DFT results

[DFT-PBEsol] W4GaGeC2 (space group P-6m2): density of electronic states g(E) within roughly 0.2 eV on either side of the Fermi level = 0.463 states/eV per atom, Hill-averaged shear modulus GH = 100.7 GPa, Young's modulus (Voigt–Reuss–Hill average) = 265.0 GPa, C11 = 346.1 GPa, C12 = 152.0 GPa, C13 = 204.5 GPa
[DFT-HSE06] trigonal CaScCu2Si2 (space group P-3m1, no. 164): density of electronic states g(E) within roughly 0.2 eV on either side of the Fermi level = 0.335 states/eV per atom, Hill-averaged shear modulus GH = 51.38 GPa, Young's modulus (Voigt–Reuss–Hill average) = 126.7 GPa, C11 = 192.0 GPa, C12 = 34.88 GPa, C13 = 49.81 GPa
[r2SCAN+rVV10] tetragonal copper monoxide (space group P42/mmc, no. 131), (100) biaxial strain, ε = +1.5%: density of electronic states g(E) within roughly 0.2 eV on either side of the Fermi level = 0.561 states/eV per atom, average Fermi velocity = 2.922 10⁵ m/s, strain energy Es = 4.365 meV atom⁻¹, average in-plane stress (σxx + σyy)/2 (tensile > 0) = 4.717 GPa
[DFT-HSE06] tetragonal PdCuAsSe (space group P4/nmm, no. 129): density of electronic states g(E) within roughly 0.2 eV on either side of the Fermi level = 0.238 states/eV per atom
[DFT-PBEsol] tetragonal LaCuZnAl2 (space group I-4m2, no. 119): density of electronic states g(E) within roughly 0.2 eV on either side of the Fermi level = 0.442 states/eV per atom, Hill-averaged shear modulus GH = 15.38 GPa, Young's modulus (Voigt–Reuss–Hill average) = 43.49 GPa, C11 = 153.2 GPa, C12 = 35.16 GPa, C13 = 64.52 GPa
[DFT-PBEsol] monoclinic MoCu2Al (space group P2/m, no. 10), with the lattice vectors of TiCu2Al: density of electronic states g(E) within roughly 0.2 eV on either side of the Fermi level = 0.504 states/eV per atom, intraband plasma frequency ωp (isotropic average) = 4.548 eV, orientationally averaged ρλ figure of merit = 12.16 10⁻¹⁶ Ω m²
[DFT-r2SCAN] rhombohedral Sr2AuAl (space group R3m, no. 160): density of electronic states g(E) within roughly 0.2 eV on either side of the Fermi level = 0.794 states/eV per atom, average Fermi velocity = 3.931 10⁵ m/s, intraband plasma frequency ωp (isotropic average) = 3.568 eV, unscreened plasma energy in the basal plane = 3.846 eV, orientationally averaged ρλ figure of merit = 20.23 10⁻¹⁶ Ω m², ρλ perpendicular to the c-axis = 18.76 10⁻¹⁶ Ω m²
[DFT-r2SCAN] orthorhombic HfTi3C2N2 (space group Pmmm, no. 47): density of electronic states g(E) within roughly 0.2 eV on either side of the Fermi level = 0.276 states/eV per atom
[DFT-r2SCAN] cubic Ca4Ni (space group Pm-3m, no. 221): density of electronic states g(E) within roughly 0.2 eV on either side of the Fermi level = 0.682 states/eV per atom
[optB88-vdW] MgAgAl (space group Cmcm): density of electronic states g(E) within roughly 0.2 eV on either side of the Fermi level = 0.279 states/eV per atom
[DFT-r2SCAN] VP2 (space group C2/m): density of electronic states g(E) within roughly 0.2 eV on either side of the Fermi level = 0.127 states/eV per atom, Hill-averaged shear modulus GH = 130.1 GPa, Young's modulus (Voigt–Reuss–Hill average) = 307.2 GPa, VRH Poisson's ratio = 0.180, longitudinal wave velocity of the polycrystalline aggregate = 8.529 km/s, vt (polycrystal) = 5.325 km/s
[r2SCAN-L] Ni2AgGa (space group I4/mmm): density of electronic states g(E) within roughly 0.2 eV on either side of the Fermi level = 0.372 states/eV per atom, average Fermi velocity = 6.558 10⁵ m/s
[DFT-PBEsol] tetragonal Ta2WNi (space group P4/mmm, no. 123): density of electronic states g(E) within roughly 0.2 eV on either side of the Fermi level = 0.940 states/eV per atom, average Fermi velocity = 3.243 10⁵ m/s, Hill-averaged shear modulus GH = 66.71 GPa, Young's modulus (Voigt–Reuss–Hill average) = 183.1 GPa, C11 = 356.2 GPa, C12 = 208.9 GPa
[optB86b-vdW] rhombohedral ordered GaTe0.5Se0.5 (space group R-3m, no. 166), applied [11-20]–[1-100] shear of +1.5%: density of electronic states g(E) within roughly 0.2 eV on either side of the Fermi level = 0.403 states/eV per atom, average Fermi velocity = 9.460 10⁵ m/s
[DFT-r2SCAN] trigonal MgAu2ZnGa (space group P3m1, no. 156): density of electronic states g(E) within roughly 0.2 eV on either side of the Fermi level = 0.232 states/eV per atom
[MS-PBEl] orthorhombic Cd3PbSe4 (space group Pmmm, no. 47): density of electronic states g(E) within roughly 0.2 eV on either side of the Fermi level = 0.110 states/eV per atom